Relaxed structures from a DFT study of interstitial O near the interface of HfO2 on Si(001)

They can include metastable forms and reference structures, such as a clean host or a free molecule. Learned potentials proposed many of the starting structures, and made any amorphous part.

A periodic cell (H4Hf39O91Si104, charge +1, net moment 1 μB), relaxed in r2SCAN:
238
Lattice="10.8885 0 0 0 10.8885 0 -0.3885 -0.5417 31.6355" pbc="T T T"
O 1.258 9.151 0.089
O 1.4 1.889 0.257
Si 7.414 8.124 0.343
Si 0.039 10.216 0.334
Si 5.325 10.617 0.405
Si 10.54 5.423 0.514
Si 2.379 8.094 0.649
Si 7.329 3.121 0.744
Si 5.543 4.768 0.741
Si 9.185 9.232 1.606
Si 6.507 1.234 1.835
Si 3.859 9.458 1.839
Si 1.801 1.992 1.896
Si 9.175 4.099 1.874
Si 1.166 6.569 1.912
Si 6.453 6.622 1.913
Si 3.701 3.696 1.966
Si 8.02 10.765 3.042
Si 2.53 0.048 3.102
Si 10.753 2.763 3.108
Si 10.615 8.027 3.116
Si 5.205 8.106 3.231
Si 5.209 2.55 3.329
Si 2.567 5.294 3.27
Si 7.932 5.448 3.315
Si 9.381 1.292 4.411
Si 1.11 9.504 4.411
Si 6.645 9.477 4.505
Si 1.133 4.048 4.631
Si 6.583 3.999 4.591
Si 3.861 6.739 4.588
Si 9.339 6.765 4.627
Si 3.861 1.228 4.668
Si 10.68 -0.054 5.849
Si 8.015 2.633 5.856
Si 5.23 5.377 5.946
Si 2.474 8.146 5.855
Si 7.964 8.14 5.925
Si 5.287 10.784 5.941
Si 2.5 2.652 5.955
Si 10.698 5.415 5.981
Si 1.139 1.281 7.27
Si 6.642 1.302 7.269
Si 3.869 4.025 7.312
Si 9.336 4.003 7.264
Si 1.171 6.795 7.304
Si 6.613 6.757 7.271
Si 3.882 9.437 7.254
Si 9.33 9.5 7.275
Si 2.536 -0.064 8.6
Si 5.27 2.665 8.64
Si 10.696 2.664 8.635
Si 7.988 5.392 8.603
Si 5.235 8.093 8.633
Si 7.98 -0.045 8.664
Si 2.529 5.412 8.67
Si 10.687 8.142 8.654
Si 3.876 1.295 9.983
Si 9.348 1.33 10.013
Si 1.159 4.026 10.017
Si 6.638 4.061 9.975
Si 3.916 6.75 10.036
Si 9.335 6.739 9.999
Si 1.197 9.49 9.991
Si 6.583 9.467 10
Si -0.139 -0.017 11.341
Si 8.007 2.736 11.343
Si 7.931 8.072 11.344
Si 5.217 -0.053 11.366
Si 2.536 2.661 11.372
Si 5.29 5.378 11.378
Si 10.707 5.399 11.389
Si 2.552 8.136 11.363
Si 6.57 1.412 12.621
Si 9.342 9.478 12.576
Si 3.924 4.013 12.721
Si 1.231 6.755 12.72
Si 1.191 1.319 12.787
Si 9.357 4.052 12.789
Si 6.613 6.718 12.8
Si 3.875 9.474 12.786
Si 7.984 0.035 13.803
Si 10.683 8.141 13.952
Si 5.264 2.686 14.132
Si 2.642 5.402 14.093
Si 5.217 8.078 14.141
Si 2.54 -0.033 14.191
Si -0.125 2.723 14.165
Si 7.991 5.367 14.201
Si 6.681 9.59 15.153
Si 9.241 1.314 15.294
Si 9.466 6.764 15.41
Si 1.115 9.417 15.426
Si 1.312 4.087 15.524
Si 3.961 1.3 15.573
Si 6.592 4.019 15.603
Si 3.921 6.716 15.639
Si 8.123 8.351 16.434
Si 10.329 -0.282 16.563
Si 0.339 5.869 16.711
Si 1.983 7.619 16.657
Si 5.563 -0.009 16.753
Si 7.689 2.294 16.78
Si 2.922 2.968 16.902
Si 5.154 5.206 17.111
O 9.18 9.496 17.213
O 6.648 1.11 17.338
O 6.992 7.659 17.338
O 4.047 4.015 17.608
O 10.592 0.439 18.03
H 8.393 2.843 17.967
O 5.017 9.907 17.981
H 2.157 8.049 18.064
O -0.009 5.428 18.23
O 2.37 2.345 18.318
O 5.75 5.765 18.539
Hf 5.986 8.026 19.025
Hf 9.221 10.258 19.317
O 7.722 9.002 19.415
Hf 0.993 1.411 19.462
O 3.92 7.928 19.574
O 1.683 10.319 19.559
Hf 3.691 10.033 19.712
O 10.58 2.859 19.799
O 8.086 0.931 19.912
O 8.596 6.176 19.86
O 4.321 1.101 19.955
Hf 10.131 4.879 19.966
O 5.973 3.04 20.051
Hf 3.93 3.209 20.149
O 10.123 8.777 20.311
Hf 6.841 4.991 20.437
O 2.488 4.602 20.463
O 8.509 3.802 20.647
O 5.501 9.774 20.636
O 6.529 7.156 20.749
O 10.491 0.404 20.808
Hf 6.243 0.971 20.795
O 4.825 5.103 21.039
O 2.079 2.007 21.076
Hf 3.334 6.654 21.105
Hf 8.401 7.863 21.172
Hf 9.217 2.048 21.385
Hf 0.865 9.611 21.485
O 0.362 5.29 21.554
O 1.521 7.673 21.556
O 2.953 10.11 21.655
O 7.666 9.911 21.885
O 7.329 1.994 22.224
O 4.026 2.949 22.218
Hf 1.689 3.832 22.278
O 4.435 7.687 22.319
O 9.162 6.357 22.435
O 6.922 4.956 22.505
O 5.264 0.527 22.647
O -0.21 2.854 22.58
Hf 3.234 0.927 22.726
Hf 5.724 9.134 22.719
O 3.026 5.498 22.9
O 10.199 8.745 22.858
Hf 0.184 6.78 22.989
Hf 5.01 4.594 23.17
O 7.437 7.967 23.239
O 1.061 -0.222 23.305
O 9.21 0.83 23.465
O 2.055 2.301 23.708
Hf 8.643 9.789 23.697
Hf 7.882 6.017 24.039
Hf 0.222 1.534 24.112
O 0.896 5.065 24.097
Hf 6.885 1.537 24.161
O 1.67 7.795 24.302
O 5.892 3.256 24.415
O 6.724 10.413 24.405
O 3.363 -0.162 24.49
O 5.795 5.992 24.534
O 5.011 8.635 24.715
Hf 2.639 6.085 24.914
O 9.981 6.653 24.852
O 3.706 4.355 25.015
Hf 1.728 9.643 25.22
O 8.595 4.458 25.425
O 0.182 2.888 25.61
O 5.284 1.337 25.663
O 8.886 9.713 25.709
O 0.862 0.491 25.818
Hf -0.28 4.864 25.847
O 7.703 7.137 25.794
O 8.053 1.602 25.878
Hf 4.854 10.303 25.882
Hf 5.721 7.301 26.06
Hf 4.557 3.098 26.218
O 1.452 5.787 26.54
O 3.707 6.889 26.455
Hf 9.456 7.874 26.495
O 0.394 8.799 26.655
O 3.131 9.517 26.747
Hf 8.017 3.289 27.076
O 6.089 4.056 27.104
O 6.251 9.2 27.052
O 2.71 2.778 27.285
Hf 8.115 -0.113 27.394
Hf 0.677 1.821 27.372
O 9.922 6.165 27.579
O 10.073 3.492 27.7
O 9.944 0.541 27.87
O 4.608 0.318 27.984
O 6.209 6.71 28.029
Hf 2.448 6.69 28.114
O 7.285 1.705 28.217
O 8.977 8.931 28.191
O 1.548 0.134 28.478
O 3.886 5.352 28.584
Hf 0.018 9.692 28.649
Hf 3.208 9.921 28.764
O 7.98 4.429 28.92
O 1.679 8.421 28.957
O 4.846 2.923 29.13
Hf 2.906 3.697 29.14
Hf 6.002 4.991 29.052
O 1.306 5.237 29.073
O 4.336 8.296 29.134
Hf 6.306 8.431 29.146
Hf 10.05 4.999 29.166
O 7.002 10.356 29.233
O 1.081 2.439 29.329
Hf 5.757 1.11 29.364
O 7.13 7.026 30.435
O 10.215 10.139 30.466
O 4.403 -0.11 30.613
H 7.219 2.256 30.904
Si 1.071 2.64 30.929
O 5.171 4.86 30.872
O 9.662 5.872 30.952
O 2.472 3.423 31.095
O -0.205 3.647 31.108
H 2.696 6.915 31.134
O 6.018 8.9 31.507

A periodic cell (H4Hf39O91Si104), relaxed in r2SCAN:
238
Lattice="10.8885 0 0 0 10.8885 0 -0.3885 -0.5417 31.6355" pbc="T T T"
O 1.239 9.173 0.176
Si 7.68 8.244 0.335
Si 0.155 10.388 0.414
Si 5.482 10.623 0.525
Si 10.807 4.96 0.596
Si 2.37 8.09 0.629
Si 7.475 3.078 0.718
Si 5.919 4.936 0.695
Si 3.927 3.953 1.436
Si 1.198 1.258 1.63
Si 9.335 9.336 1.65
Si 3.917 9.397 1.811
Si 6.628 1.233 1.884
Si 1.167 6.52 1.861
Si 6.743 6.714 1.918
Si 9.265 3.933 1.97
Si 5.096 2.547 3.062
Si 10.696 2.471 3.123
Si 2.607 5.179 3.061
Si 10.644 7.963 3.104
Si 8.058 10.72 3.116
Si 2.517 10.803 3.087
Si 5.263 8.02 3.182
Si 8.029 5.371 3.325
Si 1.147 9.381 4.426
Si 3.854 1.212 4.53
Si 9.356 1.178 4.535
Si 1.193 3.882 4.457
Si 6.524 3.941 4.465
Si 3.896 6.601 4.48
Si 6.651 9.402 4.498
Si 9.4 6.698 4.633
Si 7.94 2.572 5.82
Si 2.513 8.005 5.804
Si 2.523 2.579 5.894
Si 5.241 5.296 5.896
Si 10.78 5.284 5.876
Si 7.989 8.065 5.911
Si 10.713 10.715 5.878
Si 5.276 10.761 5.855
Si 1.165 1.214 7.238
Si 6.617 1.233 7.248
Si 9.339 3.942 7.181
Si 6.621 6.683 7.232
Si 3.894 9.373 7.177
Si 3.881 3.948 7.271
Si 1.202 6.67 7.259
Si 9.346 9.406 7.284
Si 2.554 -0.141 8.56
Si 7.983 -0.11 8.636
Si 5.265 2.596 8.623
Si 10.692 2.6 8.579
Si 2.551 5.327 8.649
Si 8.011 5.327 8.558
Si 5.248 8.043 8.582
Si 10.713 8.033 8.622
Si 6.653 3.999 9.939
Si 3.879 1.222 9.963
Si 9.354 1.272 9.979
Si 1.157 3.956 9.985
Si 3.929 6.697 9.998
Si 9.346 6.665 9.978
Si 1.208 9.415 9.952
Si 6.588 9.406 9.975
Si -0.13 -0.081 11.306
Si 2.534 2.593 11.346
Si 8.015 2.679 11.319
Si 5.306 5.328 11.344
Si 7.944 8.014 11.319
Si 2.565 8.08 11.338
Si 5.226 -0.111 11.352
Si 10.716 5.334 11.372
Si 6.579 1.361 12.607
Si 9.348 9.427 12.557
Si 3.926 3.963 12.686
Si 1.234 6.709 12.698
Si 1.193 1.257 12.769
Si 9.36 3.997 12.774
Si 6.622 6.668 12.778
Si 3.879 9.422 12.772
Si 7.992 -0.015 13.793
Si 10.692 8.101 13.943
Si 5.268 2.646 14.113
Si -0.12 2.67 14.147
Si 2.644 5.356 14.065
Si 5.228 8.033 14.125
Si 2.544 -0.083 14.185
Si 7.998 5.325 14.188
Si 6.682 9.551 15.152
Si 9.249 1.267 15.286
Si 9.465 6.732 15.402
Si 1.111 9.38 15.434
Si 1.308 4.054 15.501
Si 3.961 1.267 15.564
Si 6.588 3.989 15.592
Si 3.919 6.673 15.613
Si 8.127 8.322 16.442
Si 1.987 7.573 16.649
Si 10.324 10.572 16.59
Si 0.332 5.831 16.709
Si 5.566 -0.034 16.752
Si 7.697 2.268 16.759
Si 2.911 2.943 16.885
Si 5.144 5.182 17.107
O 9.175 9.465 17.227
O 6.659 1.084 17.32
O 6.99 7.622 17.334
O 4.035 3.99 17.585
H 8.405 2.817 17.944
O 5.026 9.898 17.994
O 10.568 0.42 18.051
H 2.194 7.988 18.056
O -0.033 5.408 18.228
O 2.312 2.34 18.281
O 5.712 5.759 18.538
Hf 5.974 8.024 19.01
O 7.691 9.014 19.399
Hf 9.185 10.283 19.357
Hf 0.973 1.442 19.48
O 3.924 7.977 19.604
O 1.69 10.361 19.589
O 10.551 2.885 19.81
Hf 3.703 10.083 19.755
O 8.056 0.973 19.936
O 4.319 1.156 19.927
O 8.577 6.188 19.867
Hf 10.117 4.906 19.993
O 5.96 3.086 20.094
Hf 3.91 3.258 20.2
O 10.097 8.81 20.351
O 2.478 4.66 20.475
Hf 6.833 5.015 20.484
O 8.5 3.836 20.705
O 6.506 7.168 20.741
O 5.505 9.847 20.69
O 10.47 0.438 20.815
Hf 6.219 1.034 20.824
O 2.061 2.062 21.084
O 4.813 5.148 21.082
Hf 3.344 6.727 21.158
Hf 8.362 7.897 21.188
Hf 9.211 2.073 21.431
Hf 0.871 9.679 21.521
O 0.352 5.361 21.569
O 1.534 7.736 21.588
O 2.966 10.154 21.687
O 7.728 9.912 21.862
O 3.983 3.007 22.243
O 7.315 2.015 22.27
Hf 1.678 3.902 22.296
O 4.449 7.753 22.372
O 9.155 6.431 22.455
O -0.222 2.939 22.59
O 6.904 4.992 22.558
O 5.215 0.583 22.689
Hf 3.169 0.964 22.805
Hf 5.722 9.224 22.781
O 3.007 5.572 22.934
O 10.267 8.825 22.916
Hf 0.186 6.857 23.015
Hf 4.973 4.659 23.215
O 1.097 -0.061 23.265
O 7.418 8.013 23.26
O 9.252 0.885 23.444
Hf 8.679 9.861 23.697
O 2.04 2.411 23.751
O 0.889 5.154 24.132
Hf 7.862 6.089 24.066
Hf 6.822 1.545 24.196
Hf 0.211 1.638 24.159
O 6.781 10.443 24.326
O 5.755 3.231 24.417
O 1.668 7.872 24.353
O 3.305 -0.042 24.599
O 5.759 6.059 24.571
O 4.98 8.756 24.796
O 9.948 6.731 24.865
O 3.663 4.427 25.045
Hf 2.633 6.174 24.98
Hf 1.672 9.701 25.347
O 8.594 4.513 25.436
O 0.201 2.985 25.679
O 8.868 9.763 25.715
O 0.752 0.565 25.828
O 5.3 1.327 25.815
O 8.049 1.651 25.85
O 7.666 7.166 25.846
Hf -0.273 4.951 25.854
Hf 5.697 7.396 26.104
Hf 4.671 10.336 26.088
Hf 4.494 3.116 26.211
O 3.713 6.92 26.549
Hf 9.41 7.939 26.53
O 1.439 5.882 26.6
O 0.346 8.822 26.717
O 3.011 9.514 26.817
Hf 7.989 3.335 27.057
O 6.023 4.074 27.051
O 6.206 9.292 27.106
Hf 8.071 -0.044 27.396
O 2.702 2.92 27.387
Hf 0.658 1.851 27.483
O 9.91 6.22 27.576
O 10.053 3.469 27.786
O 9.875 0.629 27.929
O 6.121 6.828 28.101
O 4.413 0.391 28.173
O 7.229 1.782 28.184
Hf 2.431 6.806 28.201
O 8.942 9.007 28.204
O 1.464 0.15 28.276
Hf -0.043 9.754 28.691
O 7.936 4.525 28.81
O 3.81 5.44 28.758
Hf 5.944 5.026 28.957
Hf 10.026 4.994 29.11
O 1.279 5.251 29.143
O 1.618 8.517 29.088
O 7.005 -0.431 29.224
Hf 6.268 8.548 29.235
O 4.824 3.04 29.254
Hf 2.837 3.712 29.259
O 4.293 8.525 29.324
Hf 3.034 10.174 29.276
Hf 5.731 1.191 29.396
O 1.254 2.439 29.542
O 7.477 7.299 30.405
O 10.244 10.233 30.532
O 2.193 0.451 30.741
O 4.719 -0.003 30.774
H 7.397 2.184 30.898
O 5.537 5.082 30.861
O 9.753 5.292 31.03
H 2.63 6.924 31.069
Si 1.482 1.897 31.229
O 2.846 2.959 31.538
O 0.289 3.111 31.622
O 6.131 8.899 31.592

A periodic cell (H4Hf39O91Si104), relaxed in r2SCAN:
238
Lattice="10.8885 0 0 0 10.8885 0 -0.3885 -0.5417 31.6355" pbc="T T T"
O 1.542 1.635 0.125
O 1.143 9.132 0.121
O 1.021 4.176 0.238
Si 7.438 8.199 0.359
Si 10.834 10.223 0.427
Si 5.289 10.655 0.414
Si 7.335 3.107 0.715
Si 5.62 4.797 0.713
Si 10.778 5.275 0.68
Si 2.292 8.11 0.681
Si 0.981 1.09 1.619
Si 9.142 9.243 1.672
Si 6.485 1.249 1.836
Si 3.782 3.777 1.795
Si 3.828 9.448 1.828
Si 9.201 4.015 1.858
Si 6.494 6.646 1.851
Si 1.143 6.653 2.06
Si 2.487 0.004 3.114
Si 10.66 2.581 3.054
Si 7.954 10.76 3.077
Si 5.175 2.635 3.244
Si 2.626 5.259 3.21
Si 5.179 8.059 3.196
Si 10.57 8.065 3.209
Si 7.941 5.417 3.262
Si 9.316 1.244 4.472
Si 1.15 3.945 4.483
Si 6.591 9.436 4.499
Si 1.106 9.49 4.479
Si 3.848 1.264 4.581
Si 6.585 3.978 4.568
Si 3.839 6.706 4.585
Si 9.309 6.718 4.635
Si 10.66 -0.072 5.888
Si 2.482 2.627 5.915
Si 7.985 2.621 5.881
Si 10.714 5.322 5.893
Si 5.231 5.358 5.927
Si 2.47 8.11 5.872
Si 7.931 8.106 5.921
Si 5.236 10.786 5.893
Si 3.863 9.436 7.246
Si 1.13 1.277 7.272
Si 6.604 1.271 7.256
Si 3.856 3.999 7.281
Si 9.343 3.979 7.252
Si 1.153 6.723 7.266
Si 6.591 6.733 7.275
Si 9.309 9.459 7.276
Si 2.519 -0.077 8.6
Si 5.244 2.639 8.627
Si 10.692 2.651 8.64
Si 7.987 5.371 8.59
Si 5.219 8.086 8.624
Si 10.675 8.087 8.63
Si 7.957 -0.071 8.651
Si 2.52 5.377 8.655
Si 3.86 1.276 9.985
Si 9.334 1.305 9.999
Si 1.156 4.006 10.02
Si 6.628 4.034 9.956
Si 3.901 6.731 10.02
Si 9.325 6.712 9.999
Si 6.571 9.447 10
Si 1.18 9.454 9.97
Si 10.737 -0.046 11.326
Si 7.995 2.713 11.333
Si 7.923 8.052 11.342
Si 5.207 -0.071 11.366
Si 2.528 2.642 11.377
Si 5.283 5.359 11.362
Si 10.701 5.379 11.39
Si 2.54 8.115 11.354
Si 6.563 1.393 12.621
Si 9.334 9.458 12.576
Si 3.92 3.997 12.718
Si 1.223 6.739 12.719
Si 1.18 1.292 12.78
Si 9.348 4.029 12.783
Si 6.605 6.697 12.793
Si 3.864 9.454 12.781
Si 7.978 0.017 13.804
Si 10.678 8.126 13.954
Si 5.261 2.671 14.132
Si 2.638 5.387 14.09
Si 5.211 8.059 14.137
Si 2.533 -0.052 14.19
Si -0.132 2.702 14.16
Si 7.986 5.349 14.198
Si 6.675 9.571 15.155
Si 9.237 1.296 15.296
Si 9.46 6.747 15.411
Si 1.11 9.4 15.431
Si 1.307 4.07 15.519
Si 3.956 1.284 15.573
Si 6.589 4.005 15.606
Si 3.916 6.7 15.639
Si 8.122 8.336 16.438
Si 10.328 10.592 16.569
Si 0.335 5.85 16.713
Si 1.98 7.601 16.661
Si 5.559 -0.025 16.755
Si 7.686 2.279 16.78
Si 2.919 2.956 16.9
Si 5.151 5.195 17.116
O 9.177 9.483 17.218
O 6.644 1.095 17.338
O 6.992 7.643 17.344
O 4.043 4.004 17.605
O 10.594 0.424 18.037
H 8.39 2.825 17.968
O 5.019 9.893 17.989
H 2.162 8.025 18.069
O -0.013 5.413 18.234
O 2.358 2.335 18.31
O 5.741 5.756 18.547
Hf 5.99 8.015 19.031
Hf 9.223 10.251 19.326
O 7.724 8.993 19.415
Hf 0.998 1.409 19.47
O 3.929 7.927 19.595
O 1.694 10.318 19.567
Hf 3.7 10.033 19.727
O 10.582 2.855 19.802
O 8.088 0.93 19.912
O 4.332 1.101 19.947
O 8.599 6.17 19.868
Hf 10.135 4.877 19.98
O 5.981 3.041 20.056
Hf 3.939 3.208 20.178
O 10.131 8.773 20.316
O 2.502 4.606 20.483
Hf 6.848 4.986 20.456
O 8.516 3.8 20.663
O 5.51 9.781 20.652
O 10.496 0.401 20.81
Hf 6.247 0.969 20.796
O 6.533 7.149 20.757
O 2.09 2.01 21.079
O 4.839 5.099 21.068
Hf 3.364 6.662 21.141
Hf 8.404 7.868 21.182
Hf 9.223 2.04 21.395
Hf 0.875 9.617 21.5
O 0.373 5.306 21.559
O 1.547 7.681 21.58
O 2.959 10.119 21.668
O 7.692 9.903 21.878
O 7.325 1.991 22.222
O 4.043 2.939 22.236
Hf 1.696 3.846 22.289
O 4.448 7.712 22.346
O 9.175 6.369 22.443
O 6.933 4.946 22.525
O -0.205 2.868 22.573
O 5.26 0.521 22.667
Hf 5.744 9.158 22.746
Hf 3.224 0.926 22.756
O 3.063 5.487 22.934
O 10.227 8.757 22.861
Hf 0.2 6.801 23.005
Hf 5.028 4.583 23.215
O 1.069 -0.204 23.312
O 7.454 7.981 23.252
O 9.227 0.83 23.434
O 2.057 2.316 23.707
Hf 8.667 9.792 23.712
Hf 7.894 6.028 24.041
Hf 0.221 1.55 24.112
O 0.924 5.093 24.09
Hf 6.877 1.521 24.152
O 1.677 7.813 24.336
O 5.896 3.241 24.446
O 6.765 10.409 24.385
O 3.32 -0.138 24.539
O 5.788 6.034 24.52
O 5.014 8.686 24.745
Hf 2.678 6.101 24.944
O 10.003 6.698 24.866
O 3.728 4.361 25.119
O 8.643 4.469 25.328
Hf 1.672 9.65 25.275
O 0.225 2.914 25.57
O 5.304 1.323 25.702
O 8.901 9.697 25.718
O 0.772 0.495 25.85
O 8.085 1.597 25.828
Hf -0.247 4.891 25.818
O 7.721 7.123 25.819
Hf 4.766 10.319 25.946
Hf 5.751 7.337 26.069
Hf 4.613 3.095 26.315
O 3.731 6.972 26.456
O 1.494 5.816 26.556
Hf 9.462 7.862 26.563
O 0.38 8.801 26.729
O 3.039 9.57 26.819
O 6.177 4.233 26.918
Hf 8.006 3.324 26.977
O 6.247 9.257 27.057
O 2.541 2.771 27.28
Hf 8.052 -0.097 27.356
Hf 0.591 1.844 27.392
O 10.036 3.476 27.549
O 9.952 6.12 27.578
O 9.865 0.562 27.909
O 4.514 0.358 27.995
O 7.195 1.75 28.111
Hf 2.504 6.84 28.128
O 6.209 6.792 28.059
O 8.923 8.961 28.216
O 1.462 0.277 28.616
O 4.833 3.029 28.626
O 3.885 5.451 28.596
Hf -0.067 9.763 28.749
O 7.997 4.406 28.828
Hf 6.017 4.982 28.932
Hf 3.133 10.013 28.881
Hf 2.798 3.791 28.977
O 1.635 8.531 29.031
Hf 10.159 4.839 29.095
O 1.351 5.346 29.074
O 4.271 8.345 29.096
O 6.916 -0.428 29.212
Hf 6.274 8.497 29.189
Hf 5.691 1.211 29.313
O 0.657 2.8 29.463
O 7.256 7.176 30.44
O 10.096 10.134 30.541
O 4.383 -0.091 30.596
O 2.876 2.716 30.613
O 5.311 4.716 30.762
H 7.165 2.233 30.852
O 9.818 5.403 30.947
Si 1.316 2.486 30.988
H 2.563 6.884 31.161
O 5.98 8.933 31.495

A periodic cell (H4Hf39O91Si104), relaxed in r2SCAN:
238
Lattice="10.8885 0 0 0 10.8885 0 -0.3885 -0.5417 31.6355" pbc="T T T"
O 1.208 9.185 0.156
O 1.187 4.035 0.291
Si 2.577 3.193 0.387
Si 7.542 8.333 0.362
Si 0.052 10.322 0.427
Si 5.294 10.699 0.419
O 2.184 1.65 0.688
Si 7.427 3.131 0.728
Si 5.832 4.934 0.697
Si 0.011 5.121 0.655
Si 2.349 8.143 0.693
Si 9.225 9.365 1.694
Si 1.114 1.034 1.802
Si 6.505 1.292 1.833
Si 9.295 3.977 1.904
Si 3.989 4.11 1.948
Si 6.658 6.745 1.884
Si 3.87 9.461 1.873
Si 1.134 6.671 2.002
Si 10.71 2.551 3.138
Si 7.976 10.814 3.105
Si 5.243 8.078 3.213
Si 10.58 8.068 3.201
Si 5.181 2.599 3.276
Si 2.58 5.393 3.308
Si 8.026 5.415 3.278
Si 2.505 10.761 3.287
Si 9.336 1.245 4.534
Si 1.178 3.953 4.539
Si 6.631 9.463 4.525
Si 3.849 1.254 4.642
Si 6.603 4.002 4.565
Si 3.899 6.761 4.644
Si 1.101 9.4 4.582
Si 9.349 6.732 4.664
Si 5.274 -0.093 5.932
Si 10.669 -0.093 5.938
Si 7.987 2.633 5.903
Si 10.741 5.339 5.934
Si 7.962 8.118 5.944
Si 2.508 2.639 5.968
Si 5.261 5.364 5.957
Si 2.495 8.087 5.964
Si 1.142 1.277 7.298
Si 6.627 1.281 7.296
Si 3.887 4.007 7.32
Si 9.348 3.997 7.271
Si 1.18 6.702 7.335
Si 6.617 6.748 7.297
Si 3.888 9.454 7.286
Si 9.323 9.453 7.325
Si 2.535 -0.065 8.631
Si 8.003 5.385 8.617
Si 7.973 -0.069 8.688
Si 5.266 2.644 8.664
Si 10.696 2.656 8.655
Si 2.546 5.364 8.706
Si 5.239 8.092 8.651
Si 10.694 8.084 8.67
Si 3.874 1.284 10.014
Si 9.349 1.311 10.024
Si 1.164 3.997 10.048
Si 6.647 4.045 9.981
Si 3.921 6.738 10.048
Si 9.339 6.715 10.031
Si 1.198 9.461 9.996
Si 6.584 9.451 10.03
Si -0.137 -0.041 11.346
Si 5.216 -0.067 11.388
Si 2.536 2.64 11.405
Si 8.01 2.72 11.352
Si 5.299 5.366 11.385
Si 10.713 5.378 11.412
Si 2.554 8.12 11.374
Si 7.935 8.056 11.368
Si 6.573 1.401 12.632
Si 9.346 9.465 12.592
Si 3.929 4.005 12.731
Si 1.232 6.744 12.732
Si 1.188 1.292 12.803
Si 9.358 4.033 12.802
Si 6.616 6.701 12.815
Si 3.874 9.458 12.798
Si 7.985 0.025 13.811
Si 10.687 8.129 13.966
Si 5.27 2.678 14.14
Si 2.644 5.395 14.099
Si 2.542 -0.053 14.204
Si -0.126 2.705 14.173
Si 7.995 5.351 14.213
Si 5.218 8.065 14.15
Si 6.683 9.578 15.158
Si 9.24 1.302 15.303
Si 9.466 6.751 15.419
Si 1.118 9.402 15.441
Si 1.31 4.076 15.519
Si 3.963 1.291 15.571
Si 6.594 4.01 15.615
Si 3.92 6.708 15.644
Si 8.12 8.337 16.442
Si 10.329 10.593 16.567
Si 0.338 5.853 16.718
Si 1.983 7.602 16.669
Si 5.56 -0.02 16.752
Si 7.69 2.284 16.79
Si 2.916 2.958 16.891
Si 5.147 5.2 17.113
O 9.182 9.481 17.207
O 6.646 1.099 17.333
O 6.98 7.642 17.33
O 4.036 4.01 17.579
O 10.586 0.432 18.024
H 8.396 2.829 17.976
O 5.01 9.893 17.966
H 2.163 8.024 18.076
O -0.014 5.413 18.231
O 2.345 2.329 18.285
O 5.73 5.763 18.538
Hf 5.979 8.018 19.03
Hf 9.219 10.258 19.317
O 7.717 9.002 19.393
Hf 0.991 1.42 19.465
O 1.682 10.321 19.542
O 3.918 7.925 19.575
Hf 3.688 10.034 19.711
O 10.571 2.862 19.783
O 8.581 6.172 19.84
O 8.084 0.937 19.887
O 4.335 1.098 19.92
O 5.98 3.044 20.034
Hf 10.118 4.883 19.979
Hf 3.942 3.204 20.192
O 10.121 8.773 20.3
Hf 6.839 4.984 20.45
O 2.492 4.596 20.469
O 5.503 9.77 20.625
O 8.509 3.803 20.665
O 6.524 7.154 20.746
O 10.487 0.404 20.788
Hf 6.247 0.949 20.777
O 2.089 2.004 21.064
O 4.826 5.097 21.054
Hf 3.35 6.66 21.133
Hf 8.392 7.879 21.167
Hf 9.215 2.038 21.389
O 0.366 5.318 21.54
Hf 0.869 9.619 21.479
O 1.537 7.686 21.566
O 2.96 10.109 21.64
O 7.671 9.921 21.861
O 7.314 1.981 22.198
O 4.045 2.927 22.228
Hf 1.681 3.853 22.278
O 4.436 7.714 22.328
O 9.161 6.384 22.409
O 6.918 4.958 22.504
O 5.248 0.507 22.646
O -0.211 2.872 22.551
Hf 3.205 0.91 22.746
Hf 5.728 9.158 22.74
O 10.218 8.777 22.846
O 3.043 5.49 22.918
Hf 0.185 6.813 22.991
Hf 5.016 4.583 23.212
O 7.444 8 23.233
O 1.088 -0.187 23.261
O 9.237 0.821 23.396
O 2.055 2.314 23.683
Hf 8.652 9.798 23.708
Hf 7.869 6.047 24.013
Hf 0.221 1.541 24.089
Hf 6.826 1.521 24.119
O 0.891 5.101 24.06
O 1.655 7.805 24.332
O 5.908 3.252 24.418
O 6.736 10.399 24.388
O 3.31 -0.176 24.516
O 5.77 6.045 24.495
O 5.005 8.664 24.742
O 9.971 6.72 24.838
Hf 2.641 6.075 24.943
O 3.7 4.345 25.071
O 8.589 4.47 25.223
Hf 1.664 9.642 25.273
O 0.267 2.928 25.531
O 5.233 1.333 25.649
O 8.899 9.685 25.706
O 0.734 0.465 25.799
O 8.046 1.58 25.776
Hf 10.568 4.883 25.771
O 7.696 7.111 25.822
Hf 4.769 10.31 25.924
Hf 5.723 7.313 26.07
Hf 4.505 3.073 26.324
O 3.703 6.94 26.451
O 1.464 5.751 26.554
Hf 9.443 7.839 26.575
O 0.381 8.773 26.75
O 3.041 9.557 26.811
Hf 7.885 3.347 26.883
O 6.05 4.28 26.855
O 6.245 9.252 27.05
O 2.584 2.751 27.242
Hf 8.046 -0.08 27.321
Hf 0.543 1.901 27.35
O 9.858 3.466 27.381
O 9.932 6.069 27.513
O 9.848 0.582 27.882
O 4.511 0.363 27.967
O 7.143 1.752 28.039
Hf 2.436 6.832 28.117
O 6.174 6.797 28.08
O 8.928 8.978 28.215
O 1.455 0.31 28.567
O 4.806 3.032 28.638
O 3.774 5.421 28.625
Hf -0.058 9.802 28.711
O 7.889 4.38 28.756
Hf 5.935 4.951 28.861
Hf 3.122 10.027 28.859
Hf 2.617 3.761 29.008
Hf 10.212 4.719 29.023
O 1.641 8.568 29.044
O 0.655 3.083 29.064
O 6.923 -0.4 29.2
O 1.29 5.5 29.157
O 4.312 8.418 29.154
Hf 6.309 8.526 29.164
Hf 5.662 1.236 29.269
O 7.412 7.346 30.461
O 4.391 -0.036 30.625
O 3.01 2.733 30.643
O 10.206 10.238 30.555
O 5.396 4.828 30.774
H 7.245 2.25 30.882
O 9.847 5.121 30.926
H 2.639 6.931 31.184
O 6.001 8.987 31.558
